DFT results

Crystal & Case & Theory & Remark & ¹⁷O NMR quadrupolar coupling parameter C_Q [MHz] & Asymmetry parameter of the nuclear quadrupole interaction \\
\hline
amorphous InGaZnO$_{4}$ with a low mass density of 4.75 g cm⁻³ & O atom (neighbours Zn at 2.05 Å (which has 4 O), In at 2.17 Å (5 O), In at 2.19 Å (3 O), In at 2.30 Å (6 O); 2.94 Å from the defect) at an O vacancy (charge 0; the missing O was bonded to 2 In and 1 Zn; nearest metals In at 1.8 Å, Zn at 2.2 Å, In at 2.5 Å, Ga at 3.3 Å and In at 3.6 Å) & LAK on r2SCAN geometries & such values missed their lab check; a learned potential made the glass; includes a lasting rearrangement of the glass & -2.50 & 0.41 \\